DFT results

When gaseous BeF2 (name: beryllium difluoride) is calculated with ωB97X-D3(BJ), the charge on the Be atom from Hirshfeld population analysis (HPA) is 0.58 e and the Hirshfeld net atomic charge on each fluorine is -0.29 e. When gaseous BeMe (name: methylberyllium) is calculated with ωB97X-D3(BJ), the charge on the Be atom from Hirshfeld population analysis (HPA) is 0.21 e, the methyl ligand charge (Hirshfeld) is -0.21 e, the Be Hirshfeld spin population is 0.91 and the net Hirshfeld spin population (α − β) on Me is 0.10.